Computed values

Within r2SCAN+rVV10, a freestanding rutile-type SnO2 (P42/mnm) nanosheet with (110) faces and a thickness of 4 cation layers (2 by 1 cell, each surface having taken up 2 NH3 for every 43 Å²) (remark: not checked against measurements) is found to have a mean cation–NH2 bond distance for 2-fold coordinated NH2 at the surface of 2.18 angstrom, an average Bader charge per surface NH2 group with 2 cation neighbors of -0.50 e, an average M–NH3 bond length for surface NH3 coordinated to 1 cation of 2.22 angstrom, an average Bader charge of surface NH3 bonded to 1 cation of 0.13 e, an avg. bond length of surface O (CN = 2) of 2.02 angstrom and an average Bader charge on surface O atoms bonded to 2 cations of -1.28 e.